First-principles data

* CsAsO3 (space group P21/c): r2SCAN volume 20.5 Å³ per atom